Calculated properties

| Formula | Case | Functional | Remark | E_f(E_F,electrode) relative to molecular H₂ [eV] |
|---|---|---|---|---|
| interstitial H in a stack of monoclinic HfO2(010) between Mo(110) electrodes | 7.6 Å from the electrode's outer plane at interface 1, in the monoclinic HfO2, 9.4×10¹³ per cm² | DFT-r2SCAN | one site in one model; only one void was searched; not checked against measurements | 1.21 |